Hf₈NiGe₃ (P422)
functional: r2SCAN meta-GGA
energy of mixing ΔE_mix (reference states: Hf₂Ge and Hf₂Ni, both in space group I4/mcm): 36.81 meV atom⁻¹

Hf₈Ni₃Ge (P422)
functional: DFT (PBEsol)
energy of mixing ΔE_mix (reference states: Hf₂Ge and Hf₂Ni, both in space group I4/mcm): 35.53 meV atom⁻¹